First-principles data

Q: What does hybrid DFT (HSE06) give for In4PAsSb2 [P-4m2, tetragonal] (remark: doubtful: the gap is so narrow that the bands may be inverted)?
A: The mh* (harmonic average over directions) is 0.055 m_e.

Q: What does mBEEF give for NaScSeTe [R3m]?
A: The mh* (harmonic average over directions) is 0.390 m_e.

Q: What does EV93 give for Mg5Sn3Se8 [R-3m, rhombohedral]?
A: The mh* (harmonic average over directions) is 0.560 m_e.

Task: estimate the DFT-PBEsol result for HfTi2Pt4Sb4 [I-42m] (remark: doubtful).
Answer: mh* (harmonic average over directions) 0.701 m_e

Q: What does DFT-PBEsol give for GaAl4Sb5 [I-4m2]?
A: The mh* (harmonic average over directions) is 0.163 m_e, the shear modulus (VRH average) is 29.48 GPa, the Young's modulus (Voigt–Reuss–Hill average) is 74.70 GPa, the elastic stiffness c11 is 98.45 GPa and the elastic stiffness c12 is 22.41 GPa.

Q: What does DFT (r2SCAN) give for AlInPSb [Cm, monoclinic]?
A: The mh* (harmonic average over directions) is 0.188 m_e and the ΔE_mix vs. Cm Al2PSb and Cm In2PSb is -3.625 meV per atom.

Task: estimate the DFT (LDA) result for half-Heusler ZrCoAs.
Answer: mh* (harmonic average over directions) 1.178 m_e, shear modulus (VRH average) 94.58 GPa, Young's modulus (Voigt–Reuss–Hill average) 241.2 GPa, elastic stiffness c11 319.4 GPa and elastic stiffness c12 108.8 GPa

Task: estimate the DFT (LDA) result for GaAlB2N4 [R3m, rhombohedral].
Answer: mh* (harmonic average over directions) 0.656 m_e